ordered Hf3.5Ti0.5Mo3 (Pm) | DFT-HSE06 (remark: doubtful: it includes the strain energy of another functional's geometry) | energy of mixing from Ti4Mo3 and Hf4Mo3 in the R-3m structure: 4.394 meV/atom
ordered Hf0.5Ti3.5Mo3 (Pm) | HISS (remark: doubtful: it includes the strain energy of another functional's geometry) | energy of mixing from Ti4Mo3 and Hf4Mo3 in the R-3m structure: 5.756 meV/atom